First-principles data

Mg4Cd4S5Se3 in #160, fixed Mg4Zn4S5Se3 cell by GGA-PBEsol → mean distance to the closest neighbouring atom 2.402 angstrom, avg. NN distance at the Cd site (4 neighbors) 2.456 angstrom
SrAl2ZrO6 in R32, on the lattice of BaAl2ZrO6 by LDA → calculated direct gap E_g,dir 3.515 eV
TaSbO5 in #107 by GGA-PBE (remark: doubtful) → direction-averaged hole mass m_h (harmonic mean) 1.499 mₑ
Cr6Cu2CN in #225, (111) plane strained biaxially by +2.4% by LDA → DOS within ~0.2 eV of E_F 1.349 states/eV per atom
Sr2SnRuO6 in #87 by MACE-MPA-0 (machine-learned potential) (remark: without LO-TO splitting) → highest Γ-point phonon frequency 681 cm⁻¹
TaNb5As2P4 in Imm2, +1% uniaxial strain along [001] by GGA-PBEsol → DOS within ~0.4 eV of E_F 0.270 states/eV per atom, strain energy per atom 0.904 meV atom⁻¹, uniaxial stress (tension positive) 1.996 GPa
TaSTe, sheet, +2% biaxial strain in its plane by GGA-PBE (remark: doubtful) → electron work function 4.18 eV
LuCoGa5 in #123, uniaxial strain ε = -3% along [001] by SevenNet-l3i5 (machine-learned potential) → strain energy per atom 4.435 meV atom⁻¹, uniaxial stress (tension positive) -2.750 GPa